We ran r2SCAN on the (101) surface of CaCu2Si (Pnma) and found that its work function φ is 2.6 eV.

When the (001) surface of K₂MnO₄ (dipotassium manganate) (Pnma, #62) is calculated with r2SCAN, the work function φ is 3.6 eV.

When Sc₅Ge₂Te₂(100) surface (Cmce, #64) is calculated with r2SCAN+rVV10, the work function φ is 3.8 eV.

We ran r2SCAN on Nb₃N₂(011̄2) surface (R3̄c, #167) and found that its work function φ is 3.3 eV.

We ran r2SCAN on Zr₅BN₄(101̄7) surface (R3̄m, #166) and found that its work function φ is 3.2 eV.

In the lab, Pr (hexagonal, P63/mmc) shows a work function of 2.7 eV (photoelectric). When fcc praseodymium(331) surface is calculated with r2SCAN, the work function φ is 2.9 eV.

We ran r2SCAN on SnCu₂Li(101̄0) surface (P6₃/mmc, #194) and found that its work function φ is 3.3 eV.

When the (111) surface of ZrZnAl2 (P4/mmm) is calculated with r2SCAN, the work function φ is 4.4 eV.

When AlFe₃Si₂(102) surface (P4/mmm, #123) (ISPIN = 1) is calculated with r2SCAN, the work function φ is 4.5 eV.

We ran r2SCAN on Pb₂GaCo₃(0001) surface (P6/mmm, #191) and found that its work function φ is 4.3 eV.

We ran r2SCAN on GaNiY(201) surface (Pnma, #62) (ISPIN = 1) and found that its work function φ is 3.5 eV.

We ran r2SCAN on PdCa₂Si(101̄) surface (P2₁/m, #11) and found that its work function φ is 1.9 eV.